Computed values

We ran r2SCAN on r2SCAN+rVV10 geometries on a Cl atom (in Cl3Si; bonded to Si, and to Ti of the surface; one of 2 alike) of reacted SiCl4 (split into Cl3Si (on O and Ti) and Cl (on Ti)) on clean anatase TiO2(101) surface (0.86 nm⁻² coverage) (remark: other products may be lower) and found that its Bader charge on Cl in the ground state is -0.72 e, its Bader charge of Cl with the core hole (hole charge included) is 0.01 e and its Bader electrons gained by the adsorbate upon core-hole creation (overestimates the charge transfer) is 0.17.
We ran r2SCAN on r2SCAN+rVV10 geometries on a Cl atom (bonded to N of the surface) of reacted Cl2 (split into Cl (on N) and Cl (on Ga)) on clean (10-10) surface of GaN (1.01 nm⁻² coverage) (remark: other products may be lower) and found that its Bader charge on Cl in the ground state is -0.06 e.
When interstitial Cl in W2C [P-31m] (most stable site, Cl next to 8 C and 6 W) is calculated with DFT (r2SCAN), the Cl Bader charge is -0.69 e and the V_Bader(Cl) is 13.4 Å³.
When a Cl atom (bonded to Ti of the surface; one of 3 alike) of reacted PCl3 (split into P (on Si and Ti) and 3 × Cl (on Ti)) on bare (001) surface of C54-TiSi2 (0.64 nm⁻² coverage) is calculated with r2SCAN on r2SCAN+rVV10 geometries (remark: the thin slab distorts; the surface is metastable, as it has a lower form; other products may be lower), the Bader charge on Cl in the ground state is -0.64 e, the Bader charge of Cl with the core hole (hole charge included) is -0.03 e, the Bader electrons gained by the adsorbate upon core-hole creation (overestimates the charge transfer) is 0.50 and the CLS_max − CLS_min for Cl 2p3/2 over like atoms (initial state) is 0.07 eV.
When an additional Cl atom in a-Ta50Si20N30 (in one cell, at the highest saddle of the easiest endless path, with nearby atoms Ta 2.24, Si 2.40, Ta 2.41, N 2.51, Ta 2.54 Å away) is calculated with DFT (r2SCAN) (remark: a learned potential made the glass), the q_Bader(Cl) is -0.92 e, the Cl partial volume (approx.) is 21.1 Å³ and the largest displacement magnitude among host atoms (on Ta) is 0.60 Å.
We ran r2SCAN on r2SCAN+rVV10 geometries on a Cl atom (bonded to Si, and to Hf of the surface; accepting an H bond from O; one of 2 alike) of intact adsorbed SiCl4 on hydroxylated monoclinic HfO2(001), with 7.6 bridging OH per nm² (coverage 0.95 per nm²) and found that its Bader charge on Cl in the ground state is -0.72 e, its Bader charge of Cl with the core hole (hole charge included) is -0.01 e, its Bader electrons gained by the adsorbate upon core-hole creation (overestimates the charge transfer) is 0.17 and its CLS_max − CLS_min for Cl 2p3/2 over like atoms (initial state) is 0.16 eV.
When an extra Cl atom in amorphous Ta50N32O18 (in one cell, at the highest saddle of the easiest endless path, with nearby atoms Ta 2.30, Ta 2.33, Ta 2.45, N 2.48, N 2.62, Ta 2.65, Ta 2.90 Å away) is calculated with DFT (r2SCAN) (remark: a learned potential made the glass), the q_Bader(Cl) is -0.80 e, the Cl partial volume (approx.) is 29.5 Å³ and the largest displacement magnitude among host atoms (on N) is 1.92 Å.